Calculated properties

Q: What does DFT-LDA give for the (100) surface of NbMoAs2 (Imm2) (6.7 Å film)?
A: The average DOS within approximately ±0.2 eV of the Fermi level is 0.891 states/eV per atom.

Task: estimate the PET-OMat-S (machine-learned potential) result for NiIrCoRuSi<sub>8</sub> (No. 10).
Answer: formation energy per atom -0.39 eV atom⁻¹

Q: What does PET-OMAD-S+D3(BJ) (machine-learned potential) give for InBi<sub>2</sub>SbTe<sub>6</sub> (No. 8)?
A: The cell volume per atom is 30.3 Å³ per atom.

Task: estimate the r2SCAN meta-GGA result for a half-Heusler MnNiSb(110) slab (d<sub>slab</sub> = 4.1 Å).
Answer: magnetic moment 1.37 μ_B/atom